We ran r2SCAN-D4//ωB97X-D3(BJ) on the gas-phase dissociative ionization e⁻ + MeCH=NH → HCNH⁺ + CH3 + 2 e⁻ (parent molecule: ethanimine) and found that its minimum energy thermochemically required for the reaction at 0 K is 10.83 eV.
We ran ωB97M-V//ωB97X-D3(BJ) on the gas-phase ion-pair formation e⁻ + AsHEt → AsEt⁺ + H⁻ + e⁻ (remark: not checked against measurements) and found that its minimum energy thermochemically required for the reaction at 0 K is 10.48 eV.
We ran PBE0-D3(BJ)//ωB97X-D3(BJ) on the gas-phase dissociative ionization e⁻ + InMe(iBu) → In(iBu) + CH3⁺ + 2 e⁻ (remark: not checked against measurements) and found that its minimum energy thermochemically required for the reaction at 0 K is 11.16 eV.
We ran r2SCAN-D4//ωB97X-D3(BJ) on the gas-phase ion-pair formation e⁻ + AlHEt2 → AlEt2⁺ + H⁻ + e⁻ (remark: not checked against measurements) and found that its minimum energy thermochemically required for the reaction at 0 K is 8.90 eV.
We ran r2SCAN-D4//ωB97X-D3(BJ) on the gas-phase dissociative electron attachment e⁻ + SeOF → SeF⁻ + O (remark: not checked against measurements) and found that its minimum energy thermochemically required for the reaction at 0 K is 2.44 eV.
When dissociative electron attachment to gas-phase HfCl(NH2)2 forming NH2⁻ and HfCl(NH2) is calculated with ωB97M-V//ωB97X-D3(BJ) (remark: not checked against measurements; the spin-orbit correction may lower a closed shell slightly too much), the minimum energy thermochemically required for the reaction at 0 K is 3.69 eV.
We ran B2GP-PLYP-D3(BJ)//ωB97X-D3(BJ) on the gas-phase dissociative electron attachment e⁻ + Ge2H6 → GeH2(GeH3) + H⁻ (remark: not checked against measurements) and found that its minimum energy thermochemically required for the reaction at 0 K is 2.91 eV.
When the BiCl2 + Cl⁺ + 2e⁻ channel in the electron ionization of gas-phase BiCl3 is calculated with ωB97M-V//ωB97X-D3(BJ) (remark: not checked against measurements), the minimum energy thermochemically required for the reaction at 0 K is 16.03 eV.